First-principles data

crystal	symmetry	case	functional	remark	substitution energy [eV]
In2Al5Sb7	I-4m2	Si-for-Al substitution (Si_Al) (site 3 of 3), 1 in 10	optB88-vdW	-	1.78
TiIrGe	P63/mmc	Ta-for-Ti substitution (Ta_Ti), 1 in 12	HSE06	doubtful: it includes the strain energy of another functional's geometry	0.85
In3GaP4	R3m	Si-for-P substitution (Si_P) (site 4 of 8), 1 in 24	PBEsol	-	1.69
Ga4NPAs2	Pmm2	O-for-N substitution (O_N), 1 in 4	SevenNet-l3i5 (machine-learned potential)	-	-2.39
V3Ga2N	P4132	C-for-N substitution (C_N), 1 in 4	PBEsol	-	1.42
D022 NbPd3	-	vanadium-for-Pd substitution (site 2 of 2), 1 in 27	MACE-MPA-0 (machine-learned potential)	-	1.01
SiGe	P1	Ga-for-Si substitution (Ga_Si) (site 6 of 7), 1 in 14	r²SCAN	doubtful	0.33
IrRh7	Fm-3m	Ni substituting for Ir, 1 in 4	PBEsol	-	0.10
Sn3PO4F3	P1	S-for-O substitution (S_O) (1-fold site), 1 in 12	MACE-MPA-0 (machine-learned potential)	-	3.23
ZrPdAs	P63/mmc	Zn-for-Pd substitution (Zn_Pd), 1 in 12	BEEF-vdW	-	1.23
Cu2InBi2Se2O4	I4/mmm	Sn substituting for Bi, 1 in 8	HSE06	doubtful: it includes the strain energy of another functional's geometry	0.18
Ca2Cu3InGa4	P-4m2	Ge-for-In substitution (Ge_In), 1 in 4	PBEsol	-	-0.25
Cr4CoGaS8	F-43m	P-for-S substitution (P_S) (next to 1 Co and 3 Cr), 1 in 32	MACE-MPA-0 (machine-learned potential)	-	0.79
CuGaBr4	I-4	Te-for-Br substitution (Te_Br), 1 in 20	MACE-MPA-0 (machine-learned potential)	-	1.57
α-Si3N4	P31c	Re-for-Si substitution (Re_Si) (site 1 of 2), 1 in 12	BLYP	doubtful: it includes the strain energy of another functional's geometry	5.14
BeP2	C2/c	Ir-for-P substitution (Ir_P) (site 1 of 5), 1 in 16	r²SCAN	-	1.51
V2Ir3Zn	P4/mmm	Cu-for-Zn substitution (Cu_Zn), 1 in 4	HSE06	-	0.79
B2 CoGa	Pm-3m	In-for-Ga substitution (In_Ga), 1 in 16	SevenNet-l3i5 (machine-learned potential)	-	1.10
SiC2N4	Pn-3m	Co-for-C substitution (Co_C), 1 in 16	N12	doubtful: it includes the strain energy of another functional's geometry	5.56
AgC2N2H4S	P-1	Cd-for-Ag substitution (Cd_Ag), 1 in 6	WC	doubtful: it includes the strain energy of another functional's geometry	0.81
V5Se4	I4/m	Cu-for-vanadium substitution (Cu_V) (7-fold site), 1 in 15	HSE06	doubtful: it includes the strain energy of another functional's geometry	1.17
Y2CI2	-	Hf-for-Y substitution (Hf_Y) in a sheet, 1 in 14	PET-OMat-S+D3(BJ) (machine-learned potential)	-	0.25
Ta4WTiC6	P3m1	Zr-for-Ta substitution (Zr_Ta) (site 2 of 4), 1 in 16	r²SCAN+SOC	doubtful: it includes the strain energy of another functional's geometry	-0.54
beta-GaSe	P63/mmc	B-for-Se substitution (B_Se), 1 in 16	rVV10	-	3.79
Al3As2Sb	Pmn21	Si-for-Al substitution (Si_Al) (next to 4 As), 1 in 12	PET-MAD-S 1.6 (machine-learned potential)	-	1.49
fluorite-type CoSi2	-	Ni-for-Si substitution (Ni_Si), 1 in 32	HSE06	-	1.72
β-MoGe2	I4/mmm	Au substituting for Ge, 1 in 18	PET-OMat-S (machine-learned potential)	-	1.57
MnFeIrAl	R3m	Zn-for-Fe substitution (Zn_Fe), 1 in 8	MACE-MPA-0 (machine-learned potential)	-	0.23
α-SrSiO3	C2/c	Ag substituting for Sr (site 2 of 2), 1 in 6	r²SCAN	-	8.38
AgCu2Al4	R-3m	Hg-for-Al substitution (Hg_Al) (next to 12 Al), 1 in 16	AM05	doubtful: it includes the strain energy of another functional's geometry	0.55
Cu3Au-type PtCu3	-	Cd-for-Pt substitution (Cd_Pt), 1 in 8	r²SCAN	-	0.58
Zr2PdNi3In2	P-4m2	Y-for-Zr substitution (Y_Zr), 1 in 8	r²SCAN+rVV10	-	-0.01